Computed values

| Crystal | Space group | System | Method | Remark | Result |
|---|---|---|---|---|---|
| Ca2Pd6Ge3 | #157 | neutral Ge on the Pd site (GePd) (10-fold site), 33-site supercell, all Δμ = 0 relative to the elemental phases | DFT-r2SCAN | - | energy of formation 0.39 eV |
| InGa3Sb2Bi2 | #5 | - | DFT-r2SCAN | - | volumetric mass density 6.409 g/cm³; ⟨dNN⟩ 2.706 Å; a-axis lattice constant 14.16 Å; unit-cell parameter b 6.349 Å; lattice parameter c 6.349 Å; β (conventional cell) 116.5 deg |
| PtCu2Al | #119 | neutral vacant Pt site (VPt), supercell of 32 atoms | r²SCAN+SOC | - | DOS near EF (about ±0.4 eV) 0.335 states/eV per atom |
| Zr3O | #167 | W substituting for Zr (WZr), W doping level: 16.7% | DFT-PBEsol | - | DOS near EF (about ±0.4 eV) 0.690 states/eV per atom |
| ZrPtIn | #216 | Ni substituting for Pt (NiPt), sublattice concentration 1/8 | BEEF-vdW | doubtful: the average over energy may be far from the value at the Fermi level itself, and can even change the other way | DOS near EF (about ±0.4 eV) 1.208 states/eV per atom |
| InGa2As2Sb | #8 | (010)-oriented surface, 6.3 Å thick layer | DFT-PBEsol | - | E_vac − E_CBM 4.69 eV |
| Zn3Ga2Se6 | R3 | neutral Ga vacancy (site 1 of 2), 44-atom cell, from the pure elements | r²SCAN+D4 | - | energy of formation 4.62 eV |
| LaCu2InO4 | #164 | - | MACE-MPA-0 (machine-learned potential) | - | E_form -1.80 eV atom⁻¹ |